{"formula": "PtIn4", "sg": "Im-3m", "xc": "MS-B86bl", "remark": "doubtful", "density of states within about 0.2 eV of the Fermi level [states/eV per atom]": 0.526}